Compound	System	Method	Remark	Result
monoclinic-phase ZrO<sub>2</sub>(-111) with no adsorbates	reaction Hf(NEtMe)4 → Hf(NEtMe)3* + NEtMe* (dissociative adsorption), 1.33 nm² slab cell	r2SCAN+rVV10	this method missed its lab check on barriers; a lower path may exist; crowded by its periodic images	TS energy vs. separated reactants -2.63 eV; energy barrier of the reverse step 0.29 eV
CoSi(100) slab with one Nb atom substituted at the Si site 4.4 Å below its Co/Si-terminated surface	-	rev-vdW-DF2	-	vertical position of Nb above the clean surface's outermost atoms -4.31 Å; Δr(Nb) relative to the lattice site 0.13 Å; shortest Nb–Co distance 2.43 Å; shortest Nb–Si distance 2.71 Å; AIM atomic charge q_Nb 1.11 e; maximal displacement magnitude among host atoms 0.27 Å
gas-phase dissociation GaMe3(C2H4)⁻ → GaMe3⁻ + C2H4	-	ωB97M-V//ωB97X-D3(BJ)	not checked against measurements	E<sub>diss</sub> at 0 K 0.75 eV
clean Si(001)-2×1, calculated in a cell of four dimers	reaction GeH4(g) → GeH3* + H* (dissociative adsorption) at the two atoms of one dimer (bare Si and bare Si), 1.18 nm² cell	transition-state theory on r2SCAN+rVV10	this method missed its lab check on barriers	log10 of the rate constant in s⁻¹ from the adsorbed state at 800 °C 10.7; log10 of the rate constant in s⁻¹ from the adsorbed state at 1000 °C 11.0